r²SCAN predicts that Ca3ZnAl3 (C2/m) has a Ca 3d PDOS at EF (states/eV/Ca atom) of 0.42, a Zn 3d PDOS at EF (states/eV/Zn atom) of 0.012 and an Al 3p PDOS at EF (states/eV/Al atom) of 0.69.

r²SCAN predicts that LaHfCo (P4/nmm) has a La 5d PDOS at EF (states/eV/La atom) of 0.91, a La 4f PDOS at EF (states/eV/La atom) of 0.096, a Hf 5d PDOS at EF (states/eV/Hf atom) of 0.74 and a Co 3d PDOS at EF (states/eV/Co atom) of 0.54.

r²SCAN predicts that CaFe2Ge2 (C2/m) has a Ca 3d PDOS at EF (states/eV/Ca atom) of 0.15, a Fe 3d PDOS at EF (states/eV/Fe atom) of 0.58, a Ge 4s PDOS at EF (states/eV/Ge atom) of 0.014 and a Ge 4p PDOS at EF (states/eV/Ge atom) of 0.16.

r²SCAN gives CaPt4Zn4 (P4_2/nmc) a Ca 3d PDOS at EF (states/eV/Ca atom) of 0.29, a Pt 5d PDOS at EF (states/eV/Pt atom) of 0.26 and a Zn 3d PDOS at EF (states/eV/Zn atom) of 0.009.

r²SCAN predicts that LaCu3Ge (Cmcm) has a La 5d PDOS at EF (states/eV/La atom) of 0.71, a La 4f PDOS at EF (states/eV/La atom) of 0.075, a Cu 3d PDOS at EF (states/eV/Cu atom) of 0.12, a Ge 4s PDOS at EF (states/eV/Ge atom) of 0.032 and a Ge 4p PDOS at EF (states/eV/Ge atom) of 0.51.

r²SCAN predicts that La14ZnIn (P4/mmm) has a La 5d PDOS at EF (states/eV/La atom) of 0.88, a La 4f PDOS at EF (states/eV/La atom) of 0.099, a Zn 3d PDOS at EF (states/eV/Zn atom) of 0.009, an In 5s PDOS at EF (states/eV/In atom) of 0.014 and an In 5p PDOS at EF (states/eV/In atom) of 0.57.

r²SCAN predicts that SrRhCu2 (R-3m) has a Sr 4d PDOS at EF (states/eV/Sr atom) of 0.22, a Rh 4d PDOS at EF (states/eV/Rh atom) of 0.84 and a Cu 3d PDOS at EF (states/eV/Cu atom) of 0.20.

r²SCAN predicts that La2Cu4GaAl (P-3m1) has a La 5d PDOS at EF (states/eV/La atom) of 1.38, a La 4f PDOS at EF (states/eV/La atom) of 0.10, a Cu 3d PDOS at EF (states/eV/Cu atom) of 0.13, a Ga 4s PDOS at EF (states/eV/Ga atom) of 0.025, a Ga 4p PDOS at EF (states/eV/Ga atom) of 0.67 and an Al 3p PDOS at EF (states/eV/Al atom) of 0.66.

r²SCAN predicts that La4Mg (I4/mmm) has a La 5d PDOS at EF (states/eV/La atom) of 0.85 and a La 4f PDOS at EF (states/eV/La atom) of 0.095.

r²SCAN predicts that Mg4PdZn (I422) has a Pd 4d PDOS at EF (states/eV/Pd atom) of 0.12 and a Zn 3d PDOS at EF (states/eV/Zn atom) of 0.005.

r²SCAN predicts that Mg3CuGe2 (Pnma) has a Cu 3d PDOS at EF (states/eV/Cu atom) of 0.12, a Ge 4s PDOS at EF (states/eV/Ge atom) of 0.026 and a Ge 4p PDOS at EF (states/eV/Ge atom) of 0.72.

r²SCAN gives Ag5Al (Pmmn) an Ag 4d PDOS at EF (states/eV/Ag atom) of 0.054 and an Al 3p PDOS at EF (states/eV/Al atom) of 0.61.

r2SCAN+rVV10 gives NbMoTe4 (C2/m) a Nb 4d PDOS at EF (states/eV/Nb atom) of 0.70, a Mo 4d PDOS at EF (states/eV/Mo atom) of 0.75, a Te 5s PDOS at EF (states/eV/Te atom) of 0.004 and a Te 5p PDOS at EF (states/eV/Te atom) of 0.22.

r²SCAN predicts that BaSrSn2 (Pmc2_1) has a Ba 5d PDOS at EF (states/eV/Ba atom) of 0.47, a Sr 4d PDOS at EF (states/eV/Sr atom) of 0.33, a Sn 5s PDOS at EF (states/eV/Sn atom) of 0.022 and a Sn 5p PDOS at EF (states/eV/Sn atom) of 0.20.

r²SCAN predicts that Au13Ga5 (Pm) has an Au 5d PDOS at EF (states/eV/Au atom) of 0.076, a Ga 4s PDOS at EF (states/eV/Ga atom) of 0.10 and a Ga 4p PDOS at EF (states/eV/Ga atom) of 0.27.

r²SCAN gives Ni2SnAs (Pmmn) a Ni 3d PDOS at EF (states/eV/Ni atom) of 0.75, a Sn 5s PDOS at EF (states/eV/Sn atom) of 0.063, a Sn 5p PDOS at EF (states/eV/Sn atom) of 0.33, an As 4s PDOS at EF (states/eV/As atom) of 0.062 and an As 4p PDOS at EF (states/eV/As atom) of 0.43.